gaseous SnMeF3⁺, doublet, cation of: trifluoro(methyl)tin by ωB97X-D3(BJ) → Hirshfeld atomic charge of Sn 1.10 e, q_Hirshfeld(CH₃) 0.43 e, Hirshfeld partial charge on each fluorine atom -0.17 e, net Hirshfeld spin population at the Sn site 0.18, Hirshfeld spin population on the methyl ligand 0.64, Hirshfeld ρ_s per F atom 0.06